Calculated properties

Within GGA-PBEsol, Sr$_{2}$Zr$_{3}$O$_{8}$ in C2/m (at 4 GPa) is found to have a mean atomic volume of 14.6 Å³/atom.